DFT results

When LaSF in R-3m is calculated with AM05, the E$_{f}$ is -3.0 eV per atom. When lanthanum dibromide in #160 (under biaxial strain of -1.2% in the (0001) plane) is calculated with r2SCAN+D4, the mean Fermi velocity ⟨v$_{F}$⟩ is 1.115 10⁵ m/s, the strain energy is 1.687 meV per atom and the direction-averaged in-plane stress σ$_{ip}$ (positive for tension) is -0.697 GPa. We ran PBEsol on Ba$_{2}$SiSe$_{4}$ in #11 and found that its calculated bandgap energy is 2.2 eV. We ran HSE06 on Hf$_{6}$Al$_{3}$CN$_{2}$ in #12 and found that its calculated bandgap energy is 0.0 eV.